DFT results

We ran SevenNet-l3i5 (machine-learned potential) on NbHf$_{2}$TiO$_{8}$ [No. 8] and found that its lowest optical phonon at the zone centre (negative if imaginary) is 63.85 cm⁻¹.

When PtZrGe$_{4}$ [No. 10] is calculated with PET-OMat-S (machine-learned potential), the lowest optical phonon at the zone centre (negative if imaginary) is -36.15 cm⁻¹.

When CrLaH$_{6}$ [No. 166] is calculated with DFT (PBEsol) (remark: not the ground state), the lowest optical phonon at the zone centre (negative if imaginary) is 70.63 cm⁻¹.

When Hf$_{6}$C [No. 162] is calculated with DFT (PBEsol), the lowest optical phonon at the zone centre (negative if imaginary) is 84.79 cm⁻¹.